Computed values

GGA-PBEsol run on Li3PS2Se2 (Fmm2, No. 42) (remark: doubtful: it includes the strain energy of another functional's geometry) finished: E_form = -0.83 eV atom⁻¹
GGA-PBEsol run on MoGe (P2_13, No. 198) finished: DOS within ~0.2 eV of EF = 0.752 states/eV per atom
GGA-PBEsol run on TaVH (Cm, No. 8), Nb_{Ta} defect (3-fold site), with 12.5% niobium finished: DOS within ~0.4 eV of EF = 0.615 states/eV per atom
PBE+D3(BJ) run on Bi4O4BrCl3 (I4mm, No. 107) finished: low-frequency dielectric constant = 41.7
GGA-PBEsol run on Sn4S5TeSe2 (Cm, No. 8) finished: V/N = 25.2 Å³/atom
r2SCAN+D3(BJ) run on BiSb3Te6 (Cm), neutral Te vacancy (site 2 of 6), 30-atom cell, from the pure elements finished: formation energy E_f = 1.75 eV
GGA-PBE run on CuO (P4_2/mmc, No. 131) finished: DOS within ~0.4 eV of EF = 0.586 states/eV per atom
GGA-PBE run on Ba4Ti2PtO10 (Cmce), neutral Ti vacancy, 34-atom cell finished: calculated largest spacing between adjacent energy levels near the Fermi level = 1.958 eV, calculated ε(lowest unoccupied) − ε(highest occupied) = 0.000 eV